Simulation summary

With r2SCAN+rVV10, we obtain for the reaction O-AlMe(OiPr)* + OH → O-Al(OH)(OiPr)* + Me (ligand's substitution by a radical; following O-H* + AlMe2(OiPr) → O-AlMe(OiPr)* + CH4; the grafted Al is bonded to one O and one OH of the surface) on hydroxylated α-Al2O3(0001) with 15.3 bridging OH/nm² (1.37 nm² cell) (remark: not checked against measurements) a reaction energy (from the separated reactants to the separated products) of -2.14 eV, a reaction energy (from the separated reactants to the adsorbed products, before desorption) of -2.42 eV and a desorption energy of the gaseous product of 0.28 eV.
Calculations on BAs (F-43m) with Sn on 1.56% of the B sites (5.7×10²⁰ cm⁻³) (periodic array of neutral dopants, at the undoped r2SCAN lattice, no spin-orbit coupling) with LAK on r2SCAN geometries (remark: not checked against measurements) yield a shift of the valence band edge on doping (aligned at the host's cores) of 0.002 eV, a spectral weight kept by the valence band edge of 98 %, a share of the valence band edge on Sn of 1.7 %, a shift of the conduction band edge on doping (aligned at the host's cores) of -0.064 eV, a spectral weight kept by the conduction band edge of 98 % and a share of the conduction band edge on Sn of 3.1 %.
Calculations on the O atom (of those within 4 Å) whose 1s level changes most at interstitial H (charge -1) in a-InGaZnO (In:Ga:Zn = 2:1:3) with r2SCAN ΔSCF (remark: not checked against measurements; a learned potential made the glass; without the cell's charged background, about 0.2 eV higher per unit of positive charge; some sites aren't minima in HSE06; some sites include a lasting rearrangement of the glass; most sites probably have a lower form) yield a core-level O 1s binding-energy shift (relative to its element's mean in the defect-free film, mean over the 3 sites where it's bonded to 1 In, 1 Ga and 1 Zn) of -0.51 eV, a core-level O 1s binding-energy shift (relative to its element's mean in the defect-free film, mean over the 3 sites where it's bonded to 1 In, 1 Ga and 2 Zn) of -0.13 eV and a core-level O 1s binding-energy shift (relative to its element's mean in the defect-free film, mean over the 3 sites where it's bonded to 1 In and 3 Zn) of 0.11 eV.
With LAK on r2SCAN geometries, we obtain for MgZnO2 (Pmc21) with Al on 12.5% of the Mg sites (2.6×10²¹ cm⁻³) (ordered alloy, periodic array of neutral dopants, at the undoped r2SCAN lattice, no spin-orbit coupling) (remark: not checked against measurements) a dopant scattering potential for electrons (rms matrix element times cell volume, between states 0.96 Å⁻¹ apart and 1.88 eV from the band edge) of 16 eV Å³.
Calculations on Cd on Ga's site next to Zn on Ga's site in wurtzite GaN (P63mc) (charge -1, spin 1/2, about C1 symmetry, nucleus: Cd with 4 N at 2.15 to 2.22 Å, part of the defect, 2.22 Å from the atom with the most spin) with r2SCAN on HSE06 geometries yield a net spin on the atom (in its Voronoi cell) of 0.038 electrons.
With binary-encounter-Bethe (BEB) theory on G0W0 levels//ωB97X-D3(BJ), we obtain for gaseous [CuF]2 (name: copper monofluoride dimer) (remark: not checked against measurements) a peak total electron-impact ionization cross section of 10.7 Å² and an electron energy at the peak of the ionization cross section of 130 eV.
Calculations on the product complex of the gas-phase protolysis TaCp(CO)4 + HCOOH → Ta(HCOO)(CO)4 + CpH (singlet) with ωB97X-D3(BJ) yield a H-C distance (bond that the reaction forms) of 1.10 Å and a H-C Mayer bond order (bond that the reaction forms) of 0.93.
Calculations on the reaction NH3* → NH2* + H* on Ir(111) precovered with 2.5 Me-amd per nm² (1.61 nm² cell, Me-amd: N,N'-dimethylacetamidinate) with RPBE//rev-vdW-DF2 (remark: any barrier to entering the layer is left out) yield an energy of the transition state relative to the gas-phase reactant of 0.91 eV.
Calculations on an O atom (bonded to 3 In at 2.06 to 2.14 Å) in a-InGaZnO (In:Ga:Zn = 4:1:1) (defect-free, quenched sample 6) with HSE06 on r2SCAN geometries (remark: such values missed their lab check; a learned potential made the glass) yield a quadrupole coupling C_Q of ¹⁷O of 4.26 MHz.
Calculations on a single Co adatom on Cu(111) with a quarter monolayer of Cl with transition-state theory on RPBE (remark: not checked against measurements; the added element's arrangement is assumed; the prefactor is assumed, and may be tenfold off) yield a rate per path of hopping in the easiest direction (25 °C) of 1.3e+09 s⁻¹, a rate per path of hopping in the easiest direction (100 °C) of 9.1e+09 s⁻¹, a rate per path of hopping in the easiest direction (250 °C) of 8.9e+10 s⁻¹ and a rate per path of hopping in the easiest direction (400 °C) of 3.3e+11 s⁻¹.
Calculations on a C atom (bonded to H and 2 C; one of 5 alike) of intact adsorbed aniline on bare bixbyite In2O3(111) (coverage 0.56 per nm²) with PBEsol ΔSCF on r2SCAN+rVV10 geometries yield a core-level C 1s binding energy (from the vacuum level of the adsorbate-free surface, calibrated to one measured line) of 290.33 eV.
Calculations on manganese substituting for scandium (Mn_Sc) in cubic scandium(III) oxide (on the 8a site with 6 O neighbours at a mean 2.12 Å, with the pure elements as reservoirs) with rev-vdW-DF2 with HSE06 band edges (remark: not checked against measurements) yield a formation energy with Fermi level in mid gap of 5.15 eV and a most stable charge with Fermi level in mid gap of 0.00 e.
With r2SCAN-D4//ωB97X-D3(BJ) (ωB97X-V for some structures), we obtain for the gas-phase oxidative addition of CH4 to Ru(C6H6) to form RuH(C6H6)(CH3) (remark: the same calculation in ωB97M-V missed its lab check on activation energies; spin-contaminated; a lower saddle may exist; a far lower saddle may exist) a transition-state enthalpy at 298 K (relative to the separated reactants, singlet path, step 1 of 2) of -0.9 kJ/mol.
Calculations on Si on Ga's site in GaAlSb2 (P-4m2) (an ordered alloy) with r2SCAN+rVV10 with HSE06 band edges (remark: this method missed its lab check) yield a highest stable charge of 1 e and a lowest stable charge of 0.00 e.
Calculations on interstitial Ta in 4H-SiC (P63mc) (4H polytype, charge +3, no free-carrier scattering, averaged over directions) with HSE06 (partly with r2SCAN force constants) + T-matrix and Boltzmann transport (remark: the same calculation in r2SCAN missed its lab check on dopants that give free carriers; the defect's scattering is probably a little low; from a small supercell, whose images affect the defect strongly) yield a lattice thermal conductivity at 300 K (1e17 defects/cm³) of 462 W/(m K), a lattice thermal conductivity at 300 K (1e18 defects/cm³) of 408 W/(m K), a lattice thermal conductivity at 300 K (1e19 defects/cm³) of 266 W/(m K) and a lattice thermal conductivity at 300 K (1e20 defects/cm³) of 101 W/(m K).
With HSE06, we obtain for V_O in amorphous In-Ga-Sn-O (In:Ga:Sn = 4:1:1 at. ratio) (mean over sites, Fermi level at the conduction band minimum, against ½O2) (remark: a learned potential made the glass; not checked against measurements) a formation energy (charge +2) of 2.25 eV.
With PBEsol on r2SCAN geometries, we obtain for a single interstitial Ag atom in a-Al3O3N (charge 0, mean over cells) (remark: not checked against measurements; a learned potential made the glass) a barrier to migrate 10 Å from its lowest site of 2.10 eV.
Calculations on the gas-phase dissociative electron attachment e⁻ + BCpMe2 → BCpMe + CH3⁻ with r2SCAN-D4//ωB97X-D3(BJ) (remark: not checked against measurements) yield a thermochemical threshold energy at 0 K of 3.84 eV.
With HSE06 ΔSCF on r2SCAN+rVV10 geometries, we obtain for a Sc atom (bonded to 11 C, and to O of the surface) of intact adsorbed Sc(MeCp)3 on α-cristobalite SiO2(101) with 4.9 single silanols per nm² (coverage 0.61 per nm²) (remark: not checked against measurements; partly dissociated, with a bond stretched by over 18%; less sure for a transition metal in a compound) a core-level Sc 2p3/2 binding-energy shift (relative to Sc bonded to 15 C in gaseous Sc(MeCp)3) of -0.46 eV.
Calculations on the aqueous conversion of [Ba(C3H2O4)(H2O)8] (tricapped trigonal prismatic, singlet, ligand bound by 1 carboxyl O) to [Ba(C3H2O4)(H2O)7] (dodecahedral, singlet, ligand bound by 1 carboxyl O) (balanced by liquid water; ligand, in any protonation state: malonate) with ωB97M-V/SMD//B3LYP-D4 with no outer waters (remark: not checked against measurements) yield a standard Gibbs energy change at 25 °C of -16.9 kJ/mol.
Calculations on an O atom (neighbours Zn at 1.82 Å (which has 3 O), In at 2.07 Å (6 O), In at 2.12 Å (5 O)) in underdense amorphous InGaZnO4 of density 4.75 g/cm³ (defect-free, quenched sample 7, 1 eV broadening, energy scale calibrated to ZnO's measured peak) with r2SCAN with a full core hole (remark: not checked against measurements; a learned potential made the glass) yield a peak cross-section of the O K-edge absorption (1st of 4 peaks) of 0.84 Mb, a peak cross-section of the O K-edge absorption (2nd of 4 peaks) of 0.63 Mb, a peak cross-section of the O K-edge absorption (3rd of 4 peaks) of 0.58 Mb and a peak cross-section of the O K-edge absorption (4th of 4 peaks) of 0.62 Mb.
With one-shot HSE06 on r2SCAN+rVV10 orbitals and geometries, we obtain for a free-standing (100) slab of polar orthorhombic (Pca21) ZrO2 with 6 cation layers (polar axis c, 1×2 cell, bare, doped with 1 Ca for Zr and 1 O vacancy per 51 Å² cell, dopants in the middle layers) (remark: not checked against measurements; the doped film is only metastable; includes a rearrangement of a face) a solution energy (taking up rock-salt CaO and giving off monoclinic ZrO2) of 0.961 eV per Ca.
With PBEsol on r2SCAN geometries, we obtain for vacancy-assisted antimony migration in tungsten hemicarbide (P-31m) (on W's site, paired with a vacancy of W) (remark: not checked against measurements; the host rearranges differently round the pair and the lone vacancy) a solute-vacancy binding energy (positive if they attract) of 1.84 eV.
With RPBE, we obtain for titanium diffusing along a symmetric Σ3 (112)[1-10] tilt grain boundary in BCC molybdenum (remark: the same calculation in r2SCAN missed its lab check) a migration barrier of the pair of substitutional Ti and a vacancy on Mo sites (along [1-10]) of 1.29 eV and a migration barrier of the pair of substitutional Ti and a vacancy on Mo sites (along [11-1]) of 1.16 eV.
Calculations on cleavage on the (10-10) plane of MoC (P-6m2) (WC-type structure, with a stepped cut in a cell of 5.64 × 5.82 Å) with r2SCAN+rVV10 on r2SCAN geometries (remark: not checked against measurements) yield a relaxed work of separation (both faces together, for the lowest structure found in r2SCAN) of 6.85 J/m².
Calculations on CH3C(CH3)NCCH2* → CH3CCH3* + CH2CN* on the Al/Cu-terminated η2-CuAl(001) surface, indexed with b < c < a with optB88-vdW//rev-vdW-DF2 (remark: not checked against measurements) yield a reaction energy (each species adsorbed separately) of -0.36 eV.
Calculations on the saddle-point configuration for an inward H hop at the Si-terminated ZrSi2(021) surface (axes c < a < b, the most weakly bound atom of an adsorbed layer of 9.8 H atoms/nm² (6 per cell), with the others left on the surface, between its most stable site on the surface and that up to 2.58 Å deep) with rev-vdW-DF2 yield a height of H above the clean surface's top atoms of -2.53 Å, a distance from H to the nearest Si of 1.73 Å, a distance from H to the nearest Zr of 1.92 Å, a distance from H to the nearest other H of the layer of 3.67 Å and a Bader charge of H of -0.50 e.
Calculations on Os on Al's site in wurtzite AlN (P63mc) (charge -1, spin 1, about C3v symmetry, nucleus: Al with 4 N at 1.88 to 1.90 Å, 5.42 Å from the atom with the most spin, mean of 3 alike) with DD-PBE0 on HSE06 geometries (remark: the isotropic part lacks core polarization) yield an isotropic ²⁷Al hyperfine coupling a of 1.90 MHz and an axial ²⁷Al hyperfine coupling b (A∥ = a + 2b) of 0.19 MHz.
Calculations on the recoil ejection of O from the surface of monolayer of MoS2, then modified (S replaced by 2 O: 2.9 per nm²) (kick along the outward normal to the O atom, which has 1 O-Mo bond to the surface and is outermost, 1.40 nm² cell at 0 K, one trajectory after a recoil of 7.327 eV) with r2SCAN molecular dynamics yield a magnetic moment within the O's atomic spheres (at 6.16 fs) of 0.71 μB, a magnetic moment within the O's atomic spheres (at 14.32 fs) of 1.07 μB, a magnetic moment within the O's atomic spheres (at 25.3 fs) of 1.26 μB, a magnetic moment within the O's atomic spheres (at 39.79 fs) of 1.37 μB and a magnetic moment within the O's atomic spheres (at 60.45 fs) of 1.47 μB.
With HSE06 ΔSCF on r2SCAN geometries, we obtain for an O atom (neighbours In at 2.08 Å (which has 4 O), In at 2.10 Å (5 O), In at 2.17 Å (6 O); 2.49 Å from the defect) at interstitial H (charge -1; as H on metal; nearest metals In at 1.8 Å, In at 1.9 Å, In at 2.1 Å, Zn at 3.1 Å and In at 3.4 Å) in amorphous In-Zn oxide (In:Zn = 5:1) (remark: not checked against measurements; a learned potential made the glass; the structure isn't a minimum in HSE06; usually not the lowest form at this charge; without the cell's charged background, about 0.2 eV higher per unit of positive charge) a core-level O 1s binding-energy shift (relative to its element's mean in the defect-free film) of -0.64 eV.
With r2SCAN, we obtain for an O atom (bonded to 1 In and 2 Ga; 3.03 Å from the defect) at an O vacancy with one H 2.5 Å away (charge -1; as H on metal; the missing O was bonded to 2 In, 1 Ga and 1 Zn; the metals nearest to the vacant site are In at 1.8 Å, In at 1.9 Å, Ga at 2.3 Å, Zn at 2.5 Å and Zn at 3.7 Å) in a-InGaZnO (In:Ga:Zn = 1:3:2) (remark: not checked against measurements; a learned potential made the glass; metals trap two of the electrons, and in HSE06 such forms are almost never as stable as charge +1; without the cell's charged background, about 0.2 eV higher per unit of positive charge; with the core hole its sign may differ) an initial-state O 1s binding-energy shift (relative to its element's mean in the defect-free film) of 0.39 eV and an initial-state O 1s binding-energy shift (relative to the same atom without the defect) of -0.23 eV.
With binary-encounter-Bethe (BEB) theory on G0W0 levels//ωB97X-D3(BJ), we obtain for gaseous Rh(O2CH)2 (name: bis(formato)rhodium) (remark: not checked against measurements) an electron-impact ionization rate coefficient (Maxwellian electrons, kT = 2 eV) of 3e-16 m³/s, an electron-impact ionization rate coefficient (Maxwellian electrons, kT = 3 eV) of 2.6e-15 m³/s, an electron-impact ionization rate coefficient (Maxwellian electrons, kT = 5 eV) of 1.8e-14 m³/s and an electron-impact ionization rate coefficient (Maxwellian electrons, kT = 10 eV) of 9.8e-14 m³/s.